DFT results

At the PET-OMat-S (machine-learned potential) level, RuCo2Ga in Fm-3m (on the lattice of FeCo2Ga) (remark: without LO-TO splitting) shows a highest-frequency Γ mode without LO–TO splitting of 254 cm-1.

According to GGA-PBEsol, As2CaO6 in P-31m (remark: without LO-TO splitting) has a highest-frequency Γ mode without LO–TO splitting of 727 cm-1.

According to SevenNet-0+D3(BJ) (machine-learned potential), BaCdO6Se2 in R-3 (keeping the BaSrSe2O6 lattice) (remark: without LO-TO splitting) has a highest-frequency Γ mode without LO–TO splitting of 749 cm-1.

According to PET-OMAD-S+D3(BJ) (machine-learned potential), Cl2HgSb2Se2 in C2/m (remark: without LO-TO splitting) has a highest-frequency Γ mode without LO–TO splitting of 208 cm-1.

According to GGA-PBEsol, magnesium tetraphosphide (MgP4) in P21/c (at 7.5 GPa) (remark: without LO-TO splitting) has a highest-frequency Γ mode without LO–TO splitting of 507 cm-1.

According to PET-OMat-S (machine-learned potential), SnGe2Si5 in Pmm2 (-1.2% biaxial strain in the (100) plane) (remark: without LO-TO splitting) has a highest-frequency Γ mode without LO–TO splitting of 466 cm-1.

According to r²SCAN, AlCo2NiPtSi in I212121 (under biaxial strain of -1.5% in the (100) plane) (remark: without LO-TO splitting) has a highest-frequency Γ mode without LO–TO splitting of 443 cm-1.

At the PET-OMAD-S (machine-learned potential) level, Cu4Mg3Y in P4/mmm (remark: without LO-TO splitting) shows a highest-frequency Γ mode without LO–TO splitting of 277 cm-1.

According to r²SCAN+D3(BJ), Hf2S2Se4Ti in P3m1 (remark: without LO-TO splitting) has a highest-frequency Γ mode without LO–TO splitting of 329 cm-1.

According to rVV10, In2ZrN2 in R-3m (remark: without LO-TO splitting) has a highest-frequency Γ mode without LO–TO splitting of 538 cm-1.

At the PET-MAD-S 1.6 (machine-learned potential) level, Hg2Cd3S2Te3 in Imm2 (on the lattice of Hg2Zn3S2Te3) (remark: without LO-TO splitting) shows a highest-frequency Γ mode without LO–TO splitting of 303 cm-1.

According to LDA, Al2B in P-3m1 (on the lattice of Al2C) (remark: without LO-TO splitting) has a highest-frequency Γ mode without LO–TO splitting of 658 cm-1.

At the GGA-PBEsol level, Pd2Ti in I4/mmm (uniaxial [100] strain of +1%) (remark: without LO-TO splitting) shows a highest-frequency Γ mode without LO–TO splitting of 213 cm-1.

According to r²SCAN, BiIn2O6Sb in Pmn21 (uniaxial [001] strain of +2%) (remark: without LO-TO splitting) has a highest-frequency Γ mode without LO–TO splitting of 573 cm-1.

According to GGA-PBEsol, ordered CdS0.25Te0.75 in Cm (remark: without LO-TO splitting) has a highest-frequency Γ mode without LO–TO splitting of 259 cm-1.

According to GGA-PBEsol, F6PbPt in R-3 (remark: without LO-TO splitting) has a highest-frequency Γ mode without LO–TO splitting of 580 cm-1.

At the GGA-PBEsol level, ordered ZnS0.2Se0.8 in R3m (remark: without LO-TO splitting) shows a highest-frequency Γ mode without LO–TO splitting of 315 cm-1.

According to HSE, OSbTe in I4/mmm (remark: without LO-TO splitting) has a highest-frequency Γ mode without LO–TO splitting of 353 cm-1.

At the r²SCAN level, GaPbTi2Zr2 in I4mm (remark: without LO-TO splitting) shows a highest-frequency Γ mode without LO–TO splitting of 243 cm-1.

At the GGA-PBEsol level, ordered BaS0.25Se0.75 in P4/mmm (keeping the Sr4SSe3 lattice) (remark: without LO-TO splitting) shows a highest-frequency Γ mode without LO–TO splitting of 231 cm-1.

At the GGA-PBEsol level, ordered Mg0.75Cd0.25O in Pmmm (uniaxial [100] strain of +1.5%) (remark: without LO-TO splitting) shows a highest-frequency Γ mode without LO–TO splitting of 559 cm-1.

According to PET-MAD-S 1.6+D3(BJ) (machine-learned potential), MgCdZn2Te4 in P-42m (remark: without LO-TO splitting) has a highest-frequency Γ mode without LO–TO splitting of 278 cm-1.

According to rVV10, Hf3Te2 in I4/mmm (+1.5% uniaxial strain along [100]) (remark: without LO-TO splitting) has a highest-frequency Γ mode without LO–TO splitting of 164 cm-1.

According to GGA-PBEsol, Br4InKTl2 in P2/m (remark: without LO-TO splitting) has a highest-frequency Γ mode without LO–TO splitting of 118 cm-1.